AuLiS (Cmcm, orthorhombic) / HSE06 / calculated band gap 2.49 eV
TlAgTe (Pnma) / HSE06 / calculated band gap 1.09 eV